DFT results

Ti3Cu (Fm-3m, #225), lattice fixed to that of Ti3Ir by r2SCAN meta-GGA => DOS spin polarization near EF -16.25 %
Ta2NbVS8 (Pmm2, #25) by DFT-LDA (remark: doubtful) => DOS spin polarization near EF -2.03 %
DyRuSi3 (I4mm) by r2SCAN meta-GGA => DOS spin polarization near EF -62.70 %, maximum local spin moment 4.711 μ_B
Hf3VCN3 (Pmmm) by r2SCAN meta-GGA => DOS spin polarization near EF 23.23 %